Calculated properties

Task: estimate the r²SCAN result for interstitial O at the asymmetric 35.4° grain boundary (1 -4 1)/(-11 -4 5) (Σ27) in bcc Mo (site ranked 46 of 87 from the most stable by a learned potential, 0.79 solute atoms per nm²) (remark: not checked against measurements; the solute changed the boundary's structure).
Answer: segregation energy, E_seg = E(segregated) − E(most stable site in bulk Mo) -1.68 eV